First-principles data

r²SCAN+rVV10 predicts that the (101) surface of tetragonal Mo2N has a surface energy σ of 2.69 J m⁻².